r2SCAN run on (001)-oriented BaMgO2 surface in Pnma, 12.0 Å film finished: CBM depth below vacuum = 1.50 eV